First-principles data

Compound	Symmetry	System	Method	Remark	Result
intermetallic Ni3Al	Pm-3m, #221	L12, (111)[-1-12] shear, remaining stress components relaxed to zero	RPBE	the same calculation in PBEsol missed its lab check; in PBEsol an instability sets in before the peak	ideal shear strength (first peak of the true stress) 15.3 GPa
IrCl(CO)3(ads) on CH3-precovered Ir(111) with a CH3 areal density of 5.8 × 10^14 cm⁻²	-	lateral cell area: 1.03 nm²	RPBE//rev-vdW-DF2	the same calculation in rev-vdW-DF2 missed its lab check on clean surfaces; an adsorbed state may be short-lived	adsorption energy (negative if bound) 0.29 eV
wurtzite Al0.67Sc0.33N(0001) thin-film capacitor with its top and bottom Mo(110) electrodes shorted together	-	8 cation planes thick, ordered alloy with zigzag chains of the rarer cation, bcc Mo strained to fit the film, abrupt single-domain model, with Al in place of all the outermost cations at its top interface, polarized away from the top interface, at the interface that the polarization points away from	r2SCAN+rVV10	not checked against measurements	distance from the film's outermost cations to the electrode's first plane 2.51 Å; buckling of the electrode's first plane 0.27 Å; Bader charge of the nearer half of the electrode 3.06 e/nm²; mean Bader charge of the film's outermost N -2.14 e; greatest height of the film's N beyond its outermost cations 0.71 Å
uncovered (0001) face of ruthenium	-	band of the symmetric W-C stretch of C bonded to O and W (one mode per cell) at the reacting site after the step W(CO)6 → W(CO)5* + CO*, A_cell = 1.0 nm²	r2SCAN+rVV10	such values missed their lab check in r2SCAN+rVV10; the product may have lower forms	harmonic wavenumber 440 cm-1
second saddle point on the path by which water cleaves the Si–O bond of the SiO2 model compound Si(OH)2F-OSiH3 in aqueous solution	-	no further explicit waters, etchant at 1 mol/L, associative path; at this point: Si-O breaks and H transfer	B3LYP-D4/C-PCM	-	Si-O distance (bond to the leaving group) 1.890 Å; magnitude of the imaginary frequency 1344 cm-1
m-HfO2	-	complex of an interstitial Cu atom and C replacing O (Cu_i–C_O), charge -1, on the O site with 4 Hf at 2.14 to 2.25 Å, atom: C with 1 Cu at 1.92 Å and 4 Hf at 2.13 to 2.22 Å, part of the defect	HSE06 ΔSCF on r2SCAN geometries	such values missed their lab check	core-level C 1s binding-energy shift (relative to interstitial C at charge +4) -11.62 eV
Si3H8 adsorbed on Ni/Si-terminated NiSi(111) precovered with 0.6 iPr-dad per nm²	-	1.54 nm² cell, iPr-dad: 1,4-diisopropyl-1,4-diazabutadiene	r2SCAN+rVV10//rev-vdW-DF2	the same calculation in rev-vdW-DF2 missed its lab check on clean surfaces; an adsorbed state may be short-lived	adsorption energy (negative if bound) -0.64 eV
α-cristobalite SiO2(101) with 4.9 single silanols per nm²	-	band of the torsion of OH bonded to Si (one mode per cell) at the reacting site before the step Hf-O-H* + SiH(NMe2)3 → Hf-O-SiH(NMe2)2* + HNMe2 (earlier: HfCl4 binds at O-H and loses Cl as HCl, then H2O replaces the grafted group's Cl with OH, releasing HCl (three times)), 1.6 nm² cell	r2SCAN+rVV10	such values missed their lab check in r2SCAN+rVV10	harmonic wavenumber 813 cm-1
solid Al(C9H16NO2)3 (C9H16NO2 has SMILES CCOCCN=C(C)C=C(C)[O-])	-	molecular solid, space group: P21/c, formula units per primitive cell: 4, packing: hypothetical, from the Ga analog	r2SCAN+rVV10//rev-vdW-DF2	the same calculation in rev-vdW-DF2 missed its lab check on differences between like compounds	static sublimation energy (no vibrations) 177.5 kJ/mol; sublimation enthalpy at 298 K (estimated as the static energy minus 2RT) 172.6 kJ/mol
uncovered (0001) face of cobalt	-	C atom (bonded to H and 2 C, and to 2 Co of the surface) of intact adsorbed CoCp2, coverage = 1.19/nm2	RPBE ΔSCF on r2SCAN+rVV10 geometries	its lab check passed, but had no case like this; partly dissociated, with a bond stretched by over 18%; at best metastable, as a reacted form is lower	core-level C 1s binding energy (from the Fermi level, calibrated to one measured line) 284.54 eV
formation of AlI2* and I* from AlI3* on the Al/Rh-terminated RhAl(110) slab with CH2CHCH2 preadsorbed at a surface density of 3.0 nm⁻²	-	lateral cell area: 1.01 nm²	r2SCAN+rVV10//rev-vdW-DF2	the same calculation in rev-vdW-DF2 missed its lab check on clean surfaces' barriers; no saddle, and the path may rise further	energy of the proposed path's top above the adsorbed reactant 0.86 eV; energy of the proposed path's top relative to the gas-phase reactant -1.79 eV
elementary reaction WOF4* → WF4* + O* on Si-terminated WSi2(112) (tetragonal phase) at a preadsorbed Si coverage of 14.5 nm⁻²	-	lateral cell area: 1.24 nm²	r2SCAN+rVV10//rev-vdW-DF2	the same calculation in rev-vdW-DF2 missed its lab check on clean surfaces' barriers; the search may have missed a lower arrangement of the layer; only an estimate, as no saddle converged; the clean surface's value is doubtful	energy of the transition state less that on the clean surface, both relative to the gas -1.17 eV
reaction TiCpCl3* + SiH3* → TiCpCl2* + SiH3Cl* on Si/Ti-terminated Ti5Si3(0001)	-	-	harmonic transition-state theory on r2SCAN+rVV10//rev-vdW-DF2	the same calculation in rev-vdW-DF2 missed its lab check on barriers; run without spin, with rev-vdW-DF2's change with spin added; the program warned about an electronic state	log10 of the forward rate constant in s⁻¹ (200 °C, per site at unit coverages) -11.8; log10 of the forward rate constant in s⁻¹ (300 °C, per site at unit coverages) -7.5; log10 of the forward rate constant in s⁻¹ (400 °C, per site at unit coverages) -4.5
interstitial O near the Al2O3/Ge(001) interface	-	0.6 Å into the Ge from interface 2, the lower (001) face of Ge against Al2O3, bonded to 2 Ge at charge 0, bonded to 1 Al + 2 Ge at charge -2	TASK	one site in one model; not converged with the cell's size; the same calculation in HSE06 missed its lab check	transition level above valence band of Ge (0/-2) 0.71 eV
Ge(100)-(2×1):Cl with one Cl on each dimer atom	-	removal of one surface atom as GeCl(g), A = 1.28 nm² per surface cell	rev-vdW-DF2//r2SCAN+rVV10	not checked against measurements; an upper bound	removal energy (at the easiest site found, with any ligands taken from the surface) 3.96 eV
an intermediate of the gas-phase protolysis Ru(Me-amd)2(CO)2 + HI → Ru(Me-amd)I(CO)2 + HMe-amd	-	singlet, whose only reacting bonds are the old Ru-N and the new H-N; HMe-amd: N,N'-dimethylacetamidine, Me-amd: N,N'-dimethylacetamidinate	ωB97X-D3(BJ)	-	Ru-N distance (bond that the reaction breaks) 2.13 Å; Ru-N Mayer bond order (bond that the reaction breaks) 0.84; H-I distance (bond that the reaction breaks) 2.31 Å; H-I Mayer bond order (bond that the reaction breaks) 0.37; Ru-I distance (bond that the reaction forms) 4.91 Å; Ru-I Mayer bond order (bond that the reaction forms) 0.03
monoclinic Ga2O3	-	complex of Si replacing Ga and Ca replacing Ga (Si_Ga–Ca_Ga), charge 0, at a 6-fold site of Ga and a 4-fold site of Ga, C1 symmetry, local vibrational mode: the highest of 4, mainly a stretch of O-Si	r²SCAN	its lab check passed, but had no case like this	harmonic wavenumber 983 cm-1; harmonic wavenumber (³⁰Si in place of ²⁸Si at the defect's Si) 973 cm-1; harmonic wavenumber (¹⁸O in place of ¹⁶O at an O 1.61 Å from the defect's Si) 950 cm-1
(0001)-cut slab of B4 (wurtzite, P63mc) ZnO with 7 cationic layers and vacuum on both sides	-	2×2 cell, 2 pairs of OH⁻ (+ face) and H⁺ (− face), 1 Zn → Be per 36 Å² cell, dopants in the outermost cation plane at the + face	one-shot HSE06 on r2SCAN+rVV10 orbitals and geometries	not checked against measurements; sensitive to the arrangement of H; the k-mesh can miss a band edge	ionisation energy (polarization's positive face) 6.28 eV; ionisation energy (polarization's negative face) 5.71 eV; electron affinity (polarization's positive face) 3.70 eV; electron affinity (polarization's negative face) 3.13 eV; theoretical band gap (counting any surface states) 2.58 eV
monoclinic ZrO2	-	Ni replacing Zr (Ni_Zr), charge -1, spin 1/2, about C1 symmetry, nucleus: O with 3 Zr at 2.10 to 2.21 Å and 1 Ni at 2.17 Å, 2.17 Å from the atom with the most spin	PBEsol on HSE06 geometries	-	isotropic ¹⁷O hyperfine coupling a -47.0 MHz; axial ¹⁷O hyperfine coupling b (A∥ = a + 2b) -13.0 MHz; quadrupole coupling eQVzz/h of ¹⁷O -2.16 MHz; net spin on the atom (in its Voronoi cell) 0.084 electrons
a Si vacancy near the interface of SiO2 on relaxed Si0.25Ge0.75(001)	-	1.0 Å into the Si0.25Ge0.75 from interface 1, at a site bonded to 1 Ge + 1 O + 2 Si	HSE	one site in one model; its rebonding leaves an atom further out short of a bond	net spin moment (charge state +1) 1 μB; shortest distance across the vacancy, O-Si (charge state +1) 1.64 Å; largest Hirshfeld spin of one atom, on Ge (charge state +1) 0.47 μB
hydroxylated rutile SnO2(110) with 4.7 terminal OH and 4.7 bridging OH per nm²	-	reaction O-H* + SiH3(NiPr2) → O-SiH3* + HNiPr2 (first ligand exchange), lateral cell area of 1.29 nm²	HSE06-D3(BJ)//r2SCAN+rVV10	not checked against measurements; other bonds change too; sensitive to the slab's thickness; the by-product is still bonded	reaction energy (from the separated reactants to the adsorbed products, before desorption) -0.66 eV; desorption energy of the gaseous product -0.07 eV
Zr-doped 2H-MoSe2 (P63/mmc) with 4.17% of Mo sites substituted (6.7×10²⁰ cm⁻³)	-	layered bulk crystal, periodically repeated neutral dopants, lattice parameters fixed at the undoped r2SCAN+rVV10 values	r2SCAN on r2SCAN+rVV10 geometries	the same calculation in HSE06 missed its lab check	change from spin-orbit coupling in the optical effective mass (undoped host with as many holes in rigid bands) 1 %
gas-phase dissociative ionization e⁻ + Co(CO)(NO)(NMe3) → Co(CO)(NO) + NMe3⁺ + 2 e⁻	-	-	PBE0-D3(BJ)//ωB97X-D3(BJ)	not checked against measurements	thermochemical threshold energy at 0 K 8.81 eV
single GaSe-type InS layer on a single ZrSe2 layer in antiparallel orientation and AbC AccA registry	-	stacking written from the bottom layer up, anion sites capitalized, lattice mismatch fully accommodated by strain	rev-vdW-DF2	not checked against measurements	valence band maximum relative to the vacuum above -5.912 eV; conduction band minimum relative to the vacuum above -5.343 eV